When ordered TaSi0.75Ge0.25 (space group #47) is calculated with PBE, the mass per unit volume is 11.32 g cm⁻³, the mean distance to the closest neighbouring atom is 2.598 angstrom, the cell parameter a is 3.576 angstrom, the b-axis lattice constant is 4.747 angstrom, the unit-cell edge length c is 7.607 angstrom and the mean bond length between the Ta site and its 12 nearest neighbours is 2.875 angstrom.